According to scalar-relativistic CCSD(T), a neutral O atom interacting with a neutral Cr atom in vacuum (lowest electronic state found, relative to the separate atoms) (remark: not checked against measurements) has a V(r = 0.4 Å) of 816.2 eV, a V(r = 0.45 Å) of 591.2 eV, a V(r = 0.5 Å) of 426.6 eV, a V(r = 0.6 Å) of 220.4 eV, a V(r = 0.7 Å) of 116.5 eV and a V(r = 0.8 Å) of 63.66 eV.
At the r2SCAN+rVV10 level, the CO2/amorphous SiO2 adsorption system, dried surface with strained, exposed silicon and 1.4 free OH per nm² (coverage 0.69 per nm², intact) (remark: this method missed its lab check; one small patch, and a learned potential made the glass; the surface is metastable, as it has a lower form; at best metastable, as a reacted form is lower in r2SCAN+rVV10) shows an adsorption energy (negative if bound) of -0.38 eV.
According to PBE0-D3(BJ)//ωB97X-D3(BJ), the process MoHCl3(g) + e⁻ → MoCl3(g) + H⁺(g) + 2e⁻ (remark: not checked against measurements) has a 0 K thermochemical threshold energy of 15.95 eV.
According to a collision-limit estimate on ωB97M-V//PBE0-D3(BJ), the gas-phase reaction MoFCl4 → MoCl4 + F (remark: not checked against measurements) has a log10 of the upper limit to the high-pressure-limit rate constant (s⁻¹) at 200 °C of -17.6, a log10 of the upper limit to the high-pressure-limit rate constant (s⁻¹) at 300 °C of -11.7 and a log10 of the upper limit to the high-pressure-limit rate constant (s⁻¹) at 400 °C of -7.5.
According to RPBE//r2SCAN+rVV10, the etch step (*N)2(*NH)SiBr + HF(g) + H2O(g) → (*N)2(*NH)SiF + HBr(g) + H2O(g) (HF replacing Br, with H2O as the proton's relay) on NH2/NH-terminated β-Si3N4(0001) (6.0 NH2/nm², 6.0 NH/nm²) (1.50 nm² cell) (remark: not checked against measurements) has an E_coads (both molecules before reaction, negative when bound) of -0.68 eV, a relative energy of the separated products (separated reactants = 0) of -0.73 eV, a ΔE_rxn from isolated reactants to adsorbed products (before desorption) of -0.93 eV and an energy cost of releasing both volatile products from the surface into the gas phase of 0.20 eV.
According to r2SCAN + T-matrix and Boltzmann transport, Ni on Sn's site in rutile SnO2 [P42/mnm] (neutral, 1e20 defects/cm³) (remark: this method missed its lab check) has an average phonon-defect scattering rate at 1.5 THz due to the mass difference only of 0.20 ns⁻¹, an average phonon-defect scattering rate at 2 THz due to the mass difference only of 0.66 ns⁻¹, an average phonon-defect scattering rate at 3 THz due to the mass difference only of 4.3 ns⁻¹, an average phonon-defect scattering rate at 4 THz due to the mass difference only of 21 ns⁻¹, an average phonon-defect scattering rate at 6 THz due to the mass difference only of 40 ns⁻¹ and an average phonon-defect scattering rate at 8 THz due to the mass difference only of 34 ns⁻¹.
According to PBEsol, Sn3 cluster on Mo(110) (lowest form found, unreacted with the surface) (remark: the same calculation in r2SCAN+rVV10 missed its lab check) has a −E_form per atom of the adsorbed cluster, relative to isolated adatoms (positive = stable) of 0.13 eV and an E_(N−1) + E_1 − E_N (adsorbed clusters and isolated adatom) of 0.16 eV.
At the HSE06 level, a pair made of a carbon-site vacancy and an arsenic-for-silicon substitution (VC–AsSi) in 4H-SiC (4H polytype, charge +2, spin 1/2, on the hexagonal site of C and the hexagonal site of Si, about C3v symmetry, nucleus: Si with 3 C at 1.84 to 1.85 Å, 3.18 Å from the atom with the most spin, mean of 3 alike) (remark: the isotropic part lacks core polarization) shows an isotropic part of the ²⁹Si hyperfine tensor of -46.7 MHz and a ²⁹Si anisotropic hyperfine parameter b (with A∥ = a + 2b) of -12.2 MHz.
According to PBEsol, the band of the antisymmetric Ru-N stretch of NH2 bonded to two Ru (one mode per cell) at the reacting site after the step NH3 → NH2* + H* (NH3 dissociates at a bond to H) on pristine Ru(0001) slab (1.0 nm² cell) (remark: such values missed their lab check in r2SCAN+rVV10; the product may have lower forms) has a harmonic wavenumber of 358 1/cm.
At the r2SCAN+rVV10//rev-vdW-DF2 level, the dissociation step *IrO(CH2CHCH2) → *IrO + *CH2CHCH2 on the (211) facet of Ir (remark: this method puts whole depositions too far uphill) shows a surface reaction energy ΔE, each adsorbate in its own cell of -1.08 eV.
At the r2SCAN+rVV10 level, the reaction [C4H9S]* + SiH2I2 → I* + [C4H9S]SiH2I* at a full inhibitor layer of butanethiol (bound by BuSH → C4H9S* + ½ H2; 6.1 per nm²) on clean (111) surface of copper (1.48 nm² cell) (remark: not checked against measurements; a higher saddle may lie on the way; an inhibitor lifts off the surface, over an unknown barrier; includes a rearrangement of the surface; the top may be a constrained point on the way into the layer) shows a TS energy relative to separated reactants of 2.44 eV.
According to transition-state theory on r2SCAN+rVV10, the reaction W(CO)6 → W(CO)5* + CO* at a full inhibitor layer of butanethiol (bound by BuSH → C4H9S* + ½ H2; 5.6 per nm²), less one molecule per cell, on bare TiN(100) (1.78 nm² cell, gas at 10 Pa) (remark: not checked against measurements; a structure isn't fully relaxed; an unconfirmed saddle; the reference layer relaxed to a lower form; with estimated vibrations) has an Arrhenius E_a of the reaction from the adsorbed state at 250 °C of 2.78 eV, a log10 A (s⁻¹), reaction from the adsorbed state, 250 °C of 10.8, a log10 of the forward rate constant from the adsorbed state (s⁻¹) at 250 °C of -16.0 and a log10 of forward reaction events per site per second at 250 °C, disregarding the reverse reaction of -25.0.
According to rev-vdW-DF2, the reaction CNH* → CN* + H* on Si/Ti-terminated C54-TiSi2(131) (axes a < b < c) has a d(N–H) at the transition state for the bond being cleaved of 1.44 Å, a ν_imag of the transition state (magnitude, slab frozen) of 1063 1/cm, a total net Bader charge of the adsorbed species in the TS geometry of -1.75 e and a zero-point energy contribution to the forward activation barrier of -0.17 eV.
At the HISS + one-dimensional multiphonon theory with HSE06 coupling level, an aluminum-for-zirconium substitution (AlZr) in m-ZrO2 (net spin 1 μB at charge 0 and 0 μB at charge -1) (remark: the same atoms are lower as another defect; the carrier changes its orbital on the way; the host also self-traps holes; from an extrapolated curve; near or past the s-wave limit, so it only shows fast capture; such values missed their lab check badly, and real capture can be far faster) shows a σ_p (direct multiphonon, 300 K, q = -1) of 7.5e-13 cm².
According to HSE06 ΔSCF on r2SCAN geometries, a titanium-for-tungsten substitution (TiW) in 2H-WS2 (2H polytype, at the measured lattice, charge -2, atom: W with 6 S at 2.40 Å, 3.2 Å from the defect) (remark: such values missed their lab check, which had only other elements) has a change in tungsten 4f binding energy from its perfect-crystal value of -1.08 eV.
At the r2SCAN on r2SCAN+rVV10 geometries level, aluminum substituted on the hafnium site at the 180° domain wall on (100) in ferroelectric Pca2_1 HfO2 (with the tetragonal pattern kept and the polar layers in register, charge -1, defect at (0.5, 0, 0.5) of the non-polar parent's cell, one defect per 51 Å² of wall, wall moving with oxygen staying in its cation tetrahedron) (remark: not checked against measurements; the wall slides freely from some places; the fixed cell favours places midway through a step; depends on the cell's width; uncorrected for its images' field, which can attract the wall) shows a maximum cumulative energy rise as the domain wall passes the defect, easier direction of 0.812 eV and an overall activation energy for the domain wall to cross the defect, harder direction of 0.816 eV.
According to detailed balance with unit sticking on optB88-vdW//rev-vdW-DF2, Al(C2H5)2Cp adsorbed on Al/Ir-terminated IrAl(110) (remark: the same calculation in rev-vdW-DF2 missed its lab check on binding energies) has a desorption rate constant at 200 °C, log10(k/s⁻¹) of -10.1, a desorption rate constant at 300 °C, log10(k/s⁻¹) of -4.6 and a desorption rate constant at 400 °C, log10(k/s⁻¹) of -0.8.
At the ωB97X-D3(BJ) level, the transition structure for formation of RhH(CO)2 and AlH2Cl via gas-phase ligand exchange of RhCl(CO)2 with AlH3 (singlet path, step 2 of 2) shows a magnitude of the imaginary vibrational frequency of 249 1/cm, an additional inter-reactant Rh–Al bond distance of 2.46 Å, a Mayer bond order of the extra rhodium–aluminum bond connecting the two reactant fragments of 0.40, an additional inter-reactant Rh–H bond distance of 2.22 Å, a Mayer bond order of the extra rhodium–hydrogen bond connecting the two reactant fragments of 0.15 and an overall charge on the first reactant's atoms by Hirshfeld (stockholder) partitioning of 0.01 e.
According to r2SCAN+rVV10, one CO molecule in amorphous SiOCN with 11% H (modelled as Si40O40N18C10H14) (at one cell's bottleneck, in a ring of 9 Si, 3 C, 3 N and 3 O atoms, centred 2.23 Å from the nearest atom of the undisturbed glass, closest contact O to H 2.38 Å) (remark: the glass is a bond-switching model; for the intact gas, which may also react with the glass; the barrier is only a lower bound for its path) has a hop length of 4.7 Å, a max net atomic shift over the hop (glass atoms only) of 0.2 Å, a saddle-point energy of that single hop relative to its higher-energy endpoint (lower-precision settings) of 0.05 eV and a single-hop migration barrier from the deeper site (coarser settings) of 0.96 eV.
At the LDA on r2SCAN+rVV10 geometries level, a free-standing (100)-cut membrane of rutile-structured TiO2 (P42/mnm) comprising 6 cationic layers (2×2 cell, with 3 H2O taken up on each face per 54 Å² cell) (remark: the same calculation in r2SCAN+rVV10 missed its lab check) shows a surface energy per unit area (mean of both faces, relative to the crystal and free H2O at 0 K) of -0.3 J/m^2 and a ΔE_ads per H2O vs. the bare slab (exothermic if negative) of -1.490 eV.
According to r2SCAN with HSE06 band edges, Ta on Zn's site in ZnInGaO4 [R3m] (in the growth that favours it most, with chemical potentials relative to the elements of -3.48 eV for Ta and -0.21 eV for Zn) (remark: an unsure finite-size correction; not checked against measurements) has an E_form at the VBM (q = +3) of -7.03 eV and a ΔH_f (E_F = E_VBM + E_g/2) of -2.49 eV.
At the r2SCAN level, a Zn atom (bonded to 4 O; 2.49 Å from the defect) at interstitial H (charge +1; as a hydroxyl; nearest metals Zn at 2.2 Å, Zn at 2.4 Å, Ga at 2.4 Å, Zn at 2.5 Å and Zn at 2.5 Å) in a-InGaZnO (In:Ga:Zn = 1:3:2) (remark: not checked against measurements; a learned potential made the glass; without the cell's charged background, about 0.2 eV higher per unit of positive charge; with the core hole its sign may differ) shows an initial-state Zn 1s binding energy relative to the average for zinc in the defect-free film of 0.29 eV and a Zn 1s binding energy shift without final-state effects, relative to the same atom in the absence of the defect of 0.17 eV.
According to rev-vdW-DF2, the reaction SiF2CH3* → CH3* + SiF2* on Co/Si-terminated CoSi(100) (remark: this method missed its lab check) has a forward activation barrier from the adsorbed reactant of 0.75 eV.
At the PBEsol ΔSCF on r2SCAN+rVV10 geometries level, a Si atom (in C4H13N2Si; bonded to H and 2 N, and to Si of the surface) of reacted SiH(NMe2)3 (split into C4H13N2Si (on Si) and C2H6N (on Si)) on clean (100) surface of silicon with p(2×2) ordering of buckled dimers (coverage 0.85 per nm²) (remark: its lab check passed, but had no case like this; other products may be lower) shows a BE(Si 2p3/2) relative to E_vac of the surface prior to adsorption (single-line experimental calibration) of 106.10 eV and a silicon 2p3/2 core-electron binding energy shift (ΔCEBE) from the same level in the substrate of 1.76 eV.
According to ωB97M-V//ωB97X-D3(BJ), gaseous RhClBr2 (name: dibromochlororhodium) (remark: a ground state's spin is unsure) has a Rh 4d contribution to the orbital from which the electron is removed in vertical ionisation of 48 %, a Br 4p contribution to the orbital from which the electron is removed in vertical ionisation of 42 %, a Cl 3p contribution to the orbital from which the electron is removed in vertical ionisation of 9 % and a root-mean-square (RMS) radius of the orbital from which the electron is removed in vertical ionization of 1.9 Å.
At the r2SCAN+rVV10 level, MoO2Cl2 on an AlN(0001) slab with NH2 on three out of four top Al atoms and NH3 on the others (coverage 1.00 per nm², intact) (remark: not checked against measurements; the slab has an unscreened polarization field) shows an adsorption energy (negative if bound) of -0.63 eV.
According to r2SCAN+rVV10, zinc blende Al0.67Sc0.33N with In on 12.5% of the cation sites (stress-free, one quasi-random Al26Sc16In6N48 cell) has a volume/cation of 24.40 Å3.
According to ωB97X-D3(BJ), gaseous CoCl2 (name: cobalt dichloride) has a Co–Cl distance (center to ligand) of 2.091 Å and an angle Cl-Co-Cl of 180 deg.
At the PBEsol on rescaled r2SCAN geometries level, a suspended (110)-oriented film, 0.61 nm in thickness, of Ni-Al compound NiAl [Pm-3m, no. 221] (3 atomic layers, with 8.6 N atoms/nm² adsorbed in an ordered layer on the top face, 300 K, current along [001]) (remark: not checked against measurements) shows a Sharvin conductance per unit width with E_F shifted by -0.2 eV of 5.19 G₀/nm, a Sharvin conductance per unit width with E_F shifted by -0.1 eV of 4.73 G₀/nm, a Sharvin conductance per unit width with E_F shifted by +0.1 eV of 6.49 G₀/nm and a Sharvin conductance per unit width with E_F shifted by +0.2 eV of 6.29 G₀/nm.
According to r2SCAN, hydrogen interstitial (H_i) in a-In-Ga-Zn-O with In:Ga:Zn = 2:2:1 (charge -1, with H bonded to Zn at 1.65 Å, In at 2.03 Å, and 2.57 Å from the nearest O) (remark: a learned potential made the glass; this method's wavenumbers just missed their lab check) has a highest harmonic vibrational frequency of H of 1474 1/cm and a net charge on H by Bader partitioning of -0.44 e.
According to HSE06+rVV10 on r2SCAN+rVV10 geometries, one chromium atom on an unsupported hexagonal BN monolayer with a 21.8° tilt boundary of five- and seven-membered rings, with N-N bonds (where it lands from above, in a periodic sheet of 96 atoms) (remark: the cell has a second, opposite boundary) has a highest occupied level relative to vacuum on the atom side of -4.03 eV and an ε_LUMO relative to E_vac on the atom's side of -2.00 eV.
According to scalar-relativistic MP2, an isolated pair of neutral He and Cr atoms (lowest electronic state found, head-on collision, by centre-of-mass energy) (remark: not checked against measurements) has an apsis of the collision at 1 eV of 1.654 Å, an apsis of the collision at 3 eV of 1.344 Å, an apsis of the collision at 10 eV of 1.058 Å, an apsis of the collision at 30 eV of 0.804 Å, an apsis of the collision at 100 eV of 0.543 Å and an apsis of the collision at 300 eV of 0.366 Å.